Calculated properties

crystal  symmetry  case  functional  remark  result
Ti2CN  C2/m  -  rMS-RPBEl  -  density of states within about 0.2 eV of the Fermi energy 0.309 states/eV per atom
VRh intermetallic  P4/mmm  3 GPa  AM05  -  density of states within about 0.2 eV of the Fermi energy 1.058 states/eV per atom; avg. Fermi velocity vF 4.510 10⁵ m/s
IrSn4  Ccce  -2% uniaxial strain along [001]  DFT-PBEsol  doubtful  density of states within about 0.2 eV of the Fermi energy 0.386 states/eV per atom; E(ε) − E(0) 3.864 meV/atom
YPdAs2 (yttrium palladium arsenide)  P4/nmm  -  DFT-HSE06  -  density of states within about 0.2 eV of the Fermi energy 0.549 states/eV per atom